SnCoCuS4 in Imma, at T = 300 K; DFT-r2SCAN; median MFP of heat-carrying phonons 130 nm; median heat-carrier speed 2.9 km s⁻¹; median relaxation time τ of the heat carriers 39 ps
MoSeS in P-3m1, at T = 300 K; r2SCAN+rVV10; median MFP of heat-carrying phonons 130 nm; median heat-carrier speed 3.2 km s⁻¹; median relaxation time τ of the heat carriers 33 ps
Cr4GaSe8 in F-43m, at T = 600 K; DFT-r2SCAN; median MFP of heat-carrying phonons 33 nm; median heat-carrier speed 2.1 km s⁻¹; median relaxation time τ of the heat carriers 15 ps
Cu2MgSnSe4 in I-4, at 300 K; DFT-r2SCAN; median MFP of heat-carrying phonons 170 nm; median heat-carrier speed 2.2 km s⁻¹; median relaxation time τ of the heat carriers 62 ps
CoCaSrN2 in C2/m, at T = 300 K; DFT-r2SCAN; median MFP of heat-carrying phonons 33 nm; median heat-carrier speed 2.8 km s⁻¹; median relaxation time τ of the heat carriers 9.5 ps
Ca6Sn2Ge in P-62m, at 600 K; DFT-r2SCAN; median MFP of heat-carrying phonons 8.3 nm; median heat-carrier speed 2.5 km s⁻¹; median relaxation time τ of the heat carriers 2.7 ps
Mn2Si(P2O7)2 in C2/c, at 600 K; r2SCAN+U; median MFP of heat-carrying phonons 2.5 nm; median heat-carrier speed 2.5 km s⁻¹; median relaxation time τ of the heat carriers 1.1 ps
FeAs3O9 in Cc, at T = 600 K; r2SCAN+U; median MFP of heat-carrying phonons 12 nm; median heat-carrier speed 2.6 km s⁻¹; median relaxation time τ of the heat carriers 4.5 ps
ZnBa2Sb2 in Cmc21, at T = 300 K; r2SCAN+rVV10; median MFP of heat-carrying phonons 16 nm; median heat-carrier speed 1.6 km s⁻¹; median relaxation time τ of the heat carriers 8.8 ps
Bi8K2Se13 in C2/m, at T = 300 K; r2SCAN+rVV10; median MFP of heat-carrying phonons 25 nm; median heat-carrier speed 1.4 km s⁻¹; median relaxation time τ of the heat carriers 16 ps
CuYb2Ge4O12 in P-1, at T = 300 K; DFT-r2SCAN; median MFP of heat-carrying phonons 31 nm; median heat-carrier speed 2.6 km s⁻¹; median relaxation time τ of the heat carriers 12 ps
VCu3Te3Se in R3m, at T = 600 K; DFT-r2SCAN; median MFP of heat-carrying phonons 43 nm; median heat-carrier speed 1.7 km s⁻¹; median relaxation time τ of the heat carriers 22 ps
Nb6Mn3O11 in P-3m1, at T = 300 K; r2SCAN+U; median MFP of heat-carrying phonons 100 nm; median heat-carrier speed 3.5 km s⁻¹; median relaxation time τ of the heat carriers 25 ps
brownmillerite-type Co2La2O5, at T = 300 K; r2SCAN+U; median MFP of heat-carrying phonons 16 nm; median heat-carrier speed 2.1 km s⁻¹; median relaxation time τ of the heat carriers 7.3 ps
BiZn2ScO6 in R3, at 600 K; DFT-r2SCAN; median MFP of heat-carrying phonons 17 nm; median heat-carrier speed 2.9 km s⁻¹; median relaxation time τ of the heat carriers 4.8 ps
SrYAgTe2S in Cmcm, at 600 K; r2SCAN+rVV10; median MFP of heat-carrying phonons 12 nm; median heat-carrier speed 2.0 km s⁻¹; median relaxation time τ of the heat carriers 5.8 ps
CuYSeS in P3m1, at T = 300 K; DFT-r2SCAN; median MFP of heat-carrying phonons 66 nm; median heat-carrier speed 2.4 km s⁻¹; median relaxation time τ of the heat carriers 25 ps
ScFeF6 in R-3, at T = 300 K; r2SCAN+U; median MFP of heat-carrying phonons 4.8 nm; median heat-carrier speed 2.9 km s⁻¹; median relaxation time τ of the heat carriers 1.9 ps
VTaCu6S8 in P-4m2, at T = 300 K; DFT-r2SCAN; median MFP of heat-carrying phonons 96 nm; median heat-carrier speed 2.1 km s⁻¹; median relaxation time τ of the heat carriers 33 ps
Fe2Sr3O5Br2 in I4/mmm, at T = 300 K; r2SCAN+U+rVV10; median MFP of heat-carrying phonons 12 nm; median heat-carrier speed 2.5 km s⁻¹; median relaxation time τ of the heat carriers 5.2 ps
In2Ir4EuGe4 in I-42m, at T = 300 K; DFT-r2SCAN; median MFP of heat-carrying phonons 57 nm; median heat-carrier speed 2.4 km s⁻¹; median relaxation time τ of the heat carriers 20 ps
half-Heusler BiRhHf, at T = 300 K; DFT-r2SCAN; median MFP of heat-carrying phonons 52 nm; median heat-carrier speed 2.1 km s⁻¹; median relaxation time τ of the heat carriers 19 ps
CuBa2O2Se in P4/mmm, at T = 300 K; DFT-r2SCAN; median MFP of heat-carrying phonons 15 nm; median heat-carrier speed 2.2 km s⁻¹; median relaxation time τ of the heat carriers 7.2 ps
Y6NiSi2S14 in P3, at 300 K; DFT-r2SCAN; median MFP of heat-carrying phonons 41 nm; median heat-carrier speed 3.1 km s⁻¹; median relaxation time τ of the heat carriers 10 ps